Simulation summary

Formula	Space group	System	Theory	Remark	Ionisation energy [eV]
LuInO3	P63cm	(11-20) surface	r2SCAN meta-GGA	-	6.0
Ba2LaInSe5	No. 36	(010)-oriented surface	r²SCAN+rVV10	-	5.6
SrBi2Nb2O9	Cmc21	(110) surface	r2SCAN meta-GGA	-	6.2
SrMn2P2	No. 139	(001)-oriented surface	r2SCAN meta-GGA	-	1.5
RbAlO2	No. 227	(111)-oriented surface	r2SCAN meta-GGA	-	3.2
rhombohedral ErOF	-	(0001)-oriented surface	r2SCAN meta-GGA	4f levels left out	6.8
CaZnF4	I41/a	(001) surface	r2SCAN meta-GGA	-	8.6
Ba3Fe3N5	No. 2	(100)-oriented surface	r2SCAN meta-GGA	-	2.0
cubic BaTiO3	-	(211)-oriented surface	r²SCAN+rVV10	-	6.2
wurtzite-stannite Cu2CdGeS4	No. 31	(010)-oriented surface	r2SCAN meta-GGA	-	5.2
NaGaO2	R-3m	(10-14) surface	r²SCAN+rVV10	-	5.5
Y2(CN2)3	R-3c	(01-12) surface	r2SCAN meta-GGA	-	6.2
MgGeBr4	P2/m	(001) surface	r²SCAN+rVV10	-	6.5
KMg2Cd2As3	No. 166	(10-14)-oriented surface	r2SCAN meta-GGA	-	3.8
Mg2GaPN4	No. 31	(110)-oriented surface	r2SCAN meta-GGA	-	4.5
K2MgSnTe4	No. 121	(110)-oriented surface	r2SCAN meta-GGA	-	3.7
tetragonal NdVO4	-	(101)-oriented surface	r2SCAN meta-GGA	4f levels left out	5.5
hexagonal GeSb2Te4	R-3m	(0001) surface	r²SCAN+U+rVV10	-	5.0
Al2CS	Pna21	(210) surface	r2SCAN meta-GGA	-	4.6
orthorhombic LuFeO3	-	(121)-oriented surface	r2SCAN meta-GGA	-	5.7
Ca2HgZnS4	I-42m	(101) surface	r2SCAN meta-GGA	-	5.8
Li2Ti3O7	P21/m	(001) surface	r2SCAN meta-GGA	-	7.3
HfSe2I2	C2/m	(001) surface	r2SCAN meta-GGA	-	6.0
schafarzikite-type NiSb2O4	-	(110)-oriented surface	r²SCAN+U	-	6.2